When Si-site Fe at a perfect (undissociated) screw dislocation in elemental silicon (Fd-3m, no. 227) (Burgers vector 1/2⟨110⟩, line along ⟨110⟩, core structure: glide set, reconstructed with a double period, one defect per 15.4 Å of line) is calculated with dielectric-dependent r²SCAN hybrid on r²SCAN geometries (remark: the same calculation in r2SCAN missed its lab check), the Eb to the dislocation (Eb > 0 attractive), EF at midgap, q_core = 0, q_bulk = -1 is 1.26 eV. We ran HSE06 on r²SCAN geometries on interstitial chlorine atom at a 90° Shockley partial dislocation in germanium (Fd-3m, no. 227) (Burgers vector 1/6⟨112⟩, line along ⟨110⟩, glide plane (111), core structure: glide set, with the double-period reconstruction, one defect per 16.1 Å of line) (remark: the same calculation in r2SCAN missed its lab check in Si; an electronic state is unsure) and found that its Eb to the dislocation (Eb > 0 attractive), EF at midgap, q_core = -1, q_bulk = +1 is 1.67 eV and its defect–dislocation binding energy for q = +1, positive for attraction is 1.60 eV. When Rh_Mo at the 1/2⟨111⟩ screw dislocation in molybdenum (Im-3m, no. 229) (slip vector 1/2⟨111⟩, line sense along ⟨111⟩, one defect per 8.1 Å of dislocation length) is calculated with r²SCAN on PBEsol geometries (remark: this method missed its lab check in other metals), the segregation energy to the dislocation, sign chosen so that positive means attraction is 0.86 eV. We ran HSE06 on r²SCAN geometries on S on As's site at the perfect screw dislocation in GaAs (F-43m) (Burgers vector 1/2⟨110⟩, line along ⟨110⟩, core structure: glide set, reconstructed with a double period, one defect per 16.0 Å of line) (remark: the same calculation in r2SCAN missed its lab check in Si) and found that its Eb to the dislocation (Eb > 0 attractive), EF at midgap, q_core = -1, q_bulk = +1 is 0.63 eV and its defect–dislocation binding energy for q = +1, positive for attraction is 0.57 eV.